With scalar-relativistic ωB97M-V, we obtain for the isolated neutral Al–Pt diatomic system (lowest electronic state found, relative to the separate atoms) (remark: not checked against measurements; lacks spin-orbit coupling, which matters here) an interaction energy at a separation of 1.5 Å of 8.161 eV, an interaction energy at a separation of 1.6 Å of 3.365 eV, an interaction energy at a separation of 1.8 Å of -1.672 eV and an interaction energy at a separation of 2 Å of -3.491 eV.
Calculations on an isolated pair of neutral Br and Au atoms (lowest electronic state found, relative to the separate atoms) with scalar-relativistic PBE0 (remark: not checked against measurements) yield an interaction energy at a separation of 1.4 Å of 34.01 eV, an interaction energy at a separation of 1.5 Å of 20.50 eV, an interaction energy at a separation of 1.6 Å of 11.71 eV, an interaction energy at a separation of 1.8 Å of 2.350 eV, an interaction energy at a separation of 2 Å of -1.349 eV and an interaction energy at a separation of 2.2 Å of -2.555 eV.
Calculations on the isolated neutral Li–Ag diatomic system (lowest electronic state found, relative to the separate atoms) with scalar-relativistic r²SCAN (remark: not checked against measurements) yield an interaction energy at a separation of 0.8 Å of 68.97 eV, an interaction energy at a separation of 0.9 Å of 43.23 eV, an interaction energy at a separation of 1 Å of 27.05 eV, an interaction energy at a separation of 1.1 Å of 16.94 eV, an interaction energy at a separation of 1.2 Å of 10.59 eV and an interaction energy at a separation of 1.3 Å of 6.523 eV.
With scalar-relativistic MP2, we obtain for the isolated neutral Se–Au diatomic system (lowest electronic state found, relative to the separate atoms) (remark: not checked against measurements) an interaction energy at a separation of 0.5 Å of 3189.2 eV, an interaction energy at a separation of 0.6 Å of 1678.6 eV, an interaction energy at a separation of 0.7 Å of 955.8 eV, an interaction energy at a separation of 0.8 Å of 576.0 eV, an interaction energy at a separation of 0.9 Å of 355.0 eV and an interaction energy at a separation of 1 Å of 220.0 eV.
With scalar-relativistic CCSD(T), we obtain for the isolated neutral Mn–Ir diatomic system (lowest electronic state found, relative to the separate atoms) (remark: not checked against measurements; lacks spin-orbit coupling, which matters here) an interaction energy at a separation of 1 Å of 139.2 eV, an interaction energy at a separation of 1.1 Å of 83.62 eV, an interaction energy at a separation of 1.2 Å of 49.57 eV, an interaction energy at a separation of 1.3 Å of 29.05 eV, an interaction energy at a separation of 1.4 Å of 16.81 eV and an interaction energy at a separation of 1.5 Å of 9.653 eV.
With scalar-relativistic LDA, we obtain for the isolated neutral Ni–Pb diatomic system (lowest electronic state found, relative to the separate atoms) (remark: not checked against measurements; lacks spin-orbit coupling, which matters here) an interaction energy at a separation of 1 Å of 188.1 eV, an interaction energy at a separation of 1.1 Å of 118.0 eV, an interaction energy at a separation of 1.2 Å of 73.58 eV, an interaction energy at a separation of 1.3 Å of 45.67 eV, an interaction energy at a separation of 1.4 Å of 27.91 eV and an interaction energy at a separation of 1.5 Å of 16.25 eV.
With scalar-relativistic LDA, we obtain for the isolated neutral H–Zn diatomic system (lowest electronic state found, relative to the separate atoms) (remark: not checked against measurements) an interaction energy at a separation of 0.6 Å of 36.04 eV, an interaction energy at a separation of 0.7 Å of 21.15 eV, an interaction energy at a separation of 0.8 Å of 12.35 eV, an interaction energy at a separation of 0.9 Å of 6.922 eV, an interaction energy at a separation of 1 Å of 3.535 eV and an interaction energy at a separation of 1.1 Å of 1.432 eV.
Calculations on the isolated neutral K–Sb diatomic system (lowest electronic state found, relative to the separate atoms) with scalar-relativistic r²SCAN (remark: not checked against measurements) yield an interaction energy at a separation of 2 Å of 4.361 eV, an interaction energy at a separation of 2.2 Å of 2.282 eV, an interaction energy at a separation of 2.4 Å of 0.664 eV, an interaction energy at a separation of 2.6 Å of -0.246 eV and an interaction energy at a separation of 2.8 Å of -0.760 eV.
Calculations on the isolated neutral Ni–La diatomic system (lowest electronic state found, relative to the separate atoms) with scalar-relativistic MP2 (remark: not checked against measurements; far from CCSD(T), as second order isn't enough) yield an interaction energy at a separation of 1.4 Å of 14.96 eV, an interaction energy at a separation of 1.5 Å of 6.577 eV, an interaction energy at a separation of 1.6 Å of 1.359 eV, an interaction energy at a separation of 1.8 Å of -3.557 eV and an interaction energy at a separation of 2 Å of -4.857 eV.
With scalar-relativistic PBE0, we obtain for the isolated neutral As–Xe diatomic system (lowest electronic state found, relative to the separate atoms) (remark: not checked against measurements) an interaction energy at a separation of 0.7 Å of 872.9 eV, an interaction energy at a separation of 0.8 Å of 532.7 eV, an interaction energy at a separation of 0.9 Å of 331.5 eV, an interaction energy at a separation of 1 Å of 214.3 eV, an interaction energy at a separation of 1.1 Å of 143.6 eV and an interaction energy at a separation of 1.2 Å of 98.45 eV.
Calculations on the isolated neutral Ni–Xe diatomic system (lowest electronic state found, relative to the separate atoms) with scalar-relativistic r²SCAN (remark: not checked against measurements) yield an interaction energy at a separation of 0.7 Å of 704.3 eV, an interaction energy at a separation of 0.8 Å of 427.2 eV, an interaction energy at a separation of 0.9 Å of 257.9 eV, an interaction energy at a separation of 1 Å of 156.9 eV, an interaction energy at a separation of 1.1 Å of 97.17 eV and an interaction energy at a separation of 1.2 Å of 61.23 eV.
Calculations on the isolated neutral N–Ru diatomic system (lowest electronic state found, relative to the separate atoms) with scalar-relativistic Hartree-Fock (remark: not checked against measurements) yield an interaction energy at a separation of 0.45 Å of 851.0 eV, an interaction energy at a separation of 0.5 Å of 632.8 eV, an interaction energy at a separation of 0.6 Å of 356.1 eV, an interaction energy at a separation of 0.7 Å of 195.3 eV, an interaction energy at a separation of 0.8 Å of 106.0 eV and an interaction energy at a separation of 0.9 Å of 57.57 eV.
With scalar-relativistic CCSD(T), we obtain for the isolated neutral Be–Sb diatomic system (lowest electronic state found, relative to the separate atoms) (remark: not checked against measurements) an interaction energy at a separation of 0.4 Å of 833.1 eV, an interaction energy at a separation of 0.45 Å of 619.8 eV, an interaction energy at a separation of 0.5 Å of 472.9 eV, an interaction energy at a separation of 0.6 Å of 281.1 eV, an interaction energy at a separation of 0.7 Å of 169.1 eV and an interaction energy at a separation of 0.8 Å of 104.6 eV.
With scalar-relativistic LDA, we obtain for an isolated pair of neutral O and Mn atoms (lowest electronic state found, relative to the separate atoms) (remark: not checked against measurements) an interaction energy at a separation of 0.125 Å of 9814.2 eV, an interaction energy at a separation of 0.15 Å of 7130.3 eV, an interaction energy at a separation of 0.2 Å of 4067.5 eV, an interaction energy at a separation of 0.25 Å of 2510.4 eV, an interaction energy at a separation of 0.3 Å of 1657.5 eV and an interaction energy at a separation of 0.35 Å of 1154.1 eV.
Calculations on the isolated neutral He–Si diatomic system (lowest electronic state found, relative to the separate atoms) with scalar-relativistic LDA (remark: not checked against measurements) yield an interaction energy at a separation of 0.05 Å of 5836.2 eV, an interaction energy at a separation of 0.07 Å of 3751.5 eV, an interaction energy at a separation of 0.1 Å of 2257.2 eV, an interaction energy at a separation of 0.125 Å of 1594.9 eV, an interaction energy at a separation of 0.15 Å of 1177.4 eV and an interaction energy at a separation of 0.2 Å of 705.1 eV.
Calculations on the isolated neutral C–Hf diatomic system (lowest electronic state found, relative to the separate atoms) with scalar-relativistic MP2 (remark: not checked against measurements) yield an interaction energy at a separation of 0.2 Å of 6929.0 eV, an interaction energy at a separation of 0.25 Å of 4204.6 eV, an interaction energy at a separation of 0.35 Å of 1846.5 eV, an interaction energy at a separation of 0.4 Å of 1275.3 eV, an interaction energy at a separation of 0.45 Å of 902.3 eV and an interaction energy at a separation of 0.5 Å of 654.2 eV.
Calculations on an isolated pair of neutral Ru and Au atoms (lowest electronic state found, relative to the separate atoms) with scalar-relativistic r²SCAN (remark: not checked against measurements) yield an interaction energy at a separation of 0.4 Å of 7858.1 eV, an interaction energy at a separation of 0.45 Å of 5460.7 eV, an interaction energy at a separation of 0.5 Å of 3890.7 eV, an interaction energy at a separation of 0.6 Å of 2129.4 eV, an interaction energy at a separation of 0.7 Å of 1229.2 eV and an interaction energy at a separation of 0.8 Å of 719.3 eV.
Calculations on the isolated neutral C–Os diatomic system (lowest electronic state found, relative to the separate atoms) with scalar-relativistic r²SCAN (remark: not checked against measurements) yield an interaction energy at a separation of 0.5 Å of 691.3 eV, an interaction energy at a separation of 0.6 Å of 382.4 eV and an interaction energy at a separation of 0.7 Å of 216.9 eV.
Calculations on the isolated neutral Mg–Ta diatomic system (lowest electronic state found, relative to the separate atoms) with scalar-relativistic LDA (remark: not checked against measurements; lacks spin-orbit coupling, which matters here) yield an interaction energy at a separation of 1.5 Å of 13.94 eV, an interaction energy at a separation of 1.6 Å of 9.757 eV, an interaction energy at a separation of 1.8 Å of 4.836 eV, an interaction energy at a separation of 2 Å of 1.973 eV, an interaction energy at a separation of 2.2 Å of 0.374 eV and an interaction energy at a separation of 2.4 Å of -0.433 eV.
With scalar-relativistic CCSD(T), we obtain for the isolated neutral K–Ga diatomic system (lowest electronic state found, relative to the separate atoms) (remark: not checked against measurements) an interaction energy at a separation of 0.2 Å of 10953.4 eV, an interaction energy at a separation of 0.25 Å of 6701.2 eV, an interaction energy at a separation of 0.3 Å of 4320.1 eV, an interaction energy at a separation of 0.35 Å of 2935.7 eV, an interaction energy at a separation of 0.4 Å of 2091.5 eV and an interaction energy at a separation of 0.45 Å of 1540.1 eV.
Calculations on the isolated neutral Cd–Ir diatomic system (lowest electronic state found, relative to the separate atoms) with scalar-relativistic r²SCAN (remark: not checked against measurements; lacks spin-orbit coupling, which matters here) yield an interaction energy at a separation of 1.8 Å of 7.996 eV, an interaction energy at a separation of 2 Å of 2.355 eV, an interaction energy at a separation of 2.2 Å of -0.067 eV and an interaction energy at a separation of 2.4 Å of -0.983 eV.
With scalar-relativistic PBE0, we obtain for an isolated pair of neutral B and Fe atoms (lowest electronic state found, relative to the separate atoms) (remark: not checked against measurements) an interaction energy at a separation of 1.4 Å of -0.827 eV and an interaction energy at a separation of 1.5 Å of -1.702 eV.
With scalar-relativistic CCSD(T), we obtain for the isolated neutral Li–Rh diatomic system (lowest electronic state found, relative to the separate atoms) (remark: not checked against measurements) an interaction energy at a separation of 0.1 Å of 9136.4 eV, an interaction energy at a separation of 0.125 Å of 6291.4 eV, an interaction energy at a separation of 0.15 Å of 4553.0 eV, an interaction energy at a separation of 0.2 Å of 2671.5 eV, an interaction energy at a separation of 0.25 Å of 1733.6 eV and an interaction energy at a separation of 0.3 Å of 1173.3 eV.
With scalar-relativistic MP2, we obtain for an isolated pair of neutral F and V atoms (lowest electronic state found, relative to the separate atoms) (remark: not checked against measurements) an interaction energy at a separation of 0.125 Å of 10249.5 eV, an interaction energy at a separation of 0.15 Å of 7468.3 eV, an interaction energy at a separation of 0.25 Å of 2659.7 eV, an interaction energy at a separation of 0.3 Å of 1765.8 eV, an interaction energy at a separation of 0.35 Å of 1239.3 eV and an interaction energy at a separation of 0.4 Å of 897.1 eV.